Calculated properties

r2SCAN+rVV10 gives a neutral Al vacancy in Al2Te2Se (Imm2) a vacancy-induced change in total magnetic moment of 1 Bohr magnetons.
DFT (r2SCAN) predicts that the Va(Co)⁰ defect in Ni₂Co₃Y (No. 191) has a vacancy-induced change in total magnetic moment of -1.39 Bohr magnetons.
r2SCAN+rVV10 gives a neutral Mg vacancy in Mg3Al2Se6 (R3) a vacancy-induced change in total magnetic moment of 0.00 Bohr magnetons.
r2SCAN+rVV10 predicts that the Va(Te)⁰ defect in Bi₂Sb₂Te₃ (No. 166) has a vacancy-induced change in total magnetic moment of 0.00 Bohr magnetons.
DFT (r2SCAN) gives the Va(Al)⁰ defect in T2-Al₂MgC₂ (remark: unsure) a vacancy-induced change in total magnetic moment of 0.00 Bohr magnetons.
DFT (r2SCAN) predicts that the Va(In)⁰ defect in InCdAsS (No. 160) has a vacancy-induced change in total magnetic moment of 0.00 Bohr magnetons.
DFT (r2SCAN) predicts that the Va(Cu)⁰ defect in SnCu₂BaS₄ (No. 152) has a vacancy-induced change in total magnetic moment of 0.00 Bohr magnetons.
DFT (r2SCAN) predicts that the Va(C)⁰ defect in TaTi₅C₆ (No. 12) has a vacancy-induced change in total magnetic moment of 0.00 Bohr magnetons.
DFT (r2SCAN) gives the Va(O)⁰ defect in Ir₆Bi₄O₁₉ (No. 197) a vacancy-induced change in total magnetic moment of -1.56 Bohr magnetons.
DFT (r2SCAN) gives the Va(Fe)⁰ defect in Fe₄Er₃Ge₄ (No. 71) (remark: 4f moments left out) a vacancy-induced change in total magnetic moment of 2.75 Bohr magnetons.
r2SCAN+D4 predicts that the Va(Te)⁰ defect in AlGeTe (No. 166) has a vacancy-induced change in total magnetic moment of 0.00 Bohr magnetons.
DFT (r2SCAN) predicts that the Va(Cd)⁰ defect in BeCdS₂ (No. 122) has a vacancy-induced change in total magnetic moment of 0.00 Bohr magnetons.